Simulation summary

Q: What does HISS give for N-decorated O vacancy near the interface of amorphous HfO₂ on amorphous InGa₃Zn₂O₈ (0.1 Å into the amorphous HfO2 from interface 2) (remark: one site in one model; the passivant doesn't stay bonded at the defect; the defect moves or rebonds away from this site; includes a wider rearrangement of the stack; its depth differs with its charge; the same calculation in HSE06 missed its lab check)?
A: The (+5/+4) charge transition level above the VBM of amorphous InGa₃Zn₂O₈ is 1.63 eV.

Task: estimate the HISS result for C substituting for O near the a-Al₂O₃/a-InGa₃Zn₂O₈ interface (5.9 Å into the amorphous InGa3Zn2O8 from interface 1) (remark: one site in one model; one charge is only metastable; the glass itself may hold the carrier; includes a wider rearrangement of the stack; an unsure charge correction; the same calculation in HSE06 missed its lab check).
Answer: (+6/+4) charge transition level above the VBM of amorphous InGa₃Zn₂O₈ 4.52 eV